Crystal & Symmetry & Case & experiment & Functional & Remark & Surface energy [J/m²] \\
\hline
(110)-oriented BiTe7Y4 surface & #115 & - & - & r2SCAN+rVV10 & - & 0.50 \\
CaMg2N2 & P-3m1 & (10-11) surface & - & r2SCAN & - & 1.04 \\
(021)-oriented Ga2S5Sr2 surface & #61 & - & - & r2SCAN & - & 0.62 \\
(301)-oriented FePtZr4 surface & #97 & - & - & r2SCAN & - & 1.90 \\
(10-11)-oriented InN3Sc4 surface & #194 & - & - & r2SCAN & - & 1.58 \\
(110)-oriented Al2BeN4Si surface & #7 & - & - & r2SCAN+rVV10 & may be polar & 2.60 \\
(13-41)-oriented IrO6Sr4 surface & #167 & - & - & r2SCAN & may be polar & 1.14 \\
(110)-oriented CdCu2Sm2 surface & #127 & - & - & r2SCAN & - & 1.21 \\
(001)-oriented AgCdO4V surface & #62 & - & - & r2SCAN+rVV10 & - & 0.90 \\
(121)-oriented AgCrS2Se2Sn surface & #44 & - & - & r2SCAN & - & 0.48 \\
(311)-oriented CaNb2O6 surface & #60 & - & - & PBEsol & - & 0.88 \\
(-112)-oriented CaLa2O12Sr2Zr3 surface & #1 & - & - & r2SCAN & - & 1.25 \\
keithconnite (Pd20Te7) & - & (11-20) facet & - & r2SCAN & - & 0.78 \\
(10-10)-oriented ordered Hf0.75Zr0.25N surface & #194 & - & - & r2SCAN & - & 2.06 \\
Al2SiO5 & I41/amd & (001) surface & - & r2SCAN & may be polar & 3.85 \\
ErRhIn & P-62m & (30-32) surface & - & r2SCAN & - & 1.26 \\
(100)-oriented IrZr4 surface & #87 & - & - & r2SCAN & - & 1.68 \\
Zr6CuPb2 & P-62m & (10-10) surface & - & r2SCAN & - & 1.60 \\
(103)-oriented AuMg2Pd3 surface & #123 & - & - & r2SCAN & - & 1.27 \\
(110)-oriented BLu3O6 surface & #36 & - & - & r2SCAN & - & 1.50 \\
(21-30)-oriented Be3Ta2Zn surface & #194 & - & - & r2SCAN+rVV10 & - & 3.00 \\
(001)-oriented Pd5Te surface & #12 & - & - & r2SCAN+rVV10 & - & 1.48 \\
(10-11)-oriented SeZn surface & #180 & - & SeZn (F-43m): surface energy 0.6 J/m² ((110) face, fracture energy, fracture experiments) & r2SCAN+rVV10 & - & 0.57 \\
(411)-oriented Ga5Zr4 surface & #139 & - & - & r2SCAN & - & 1.70 \\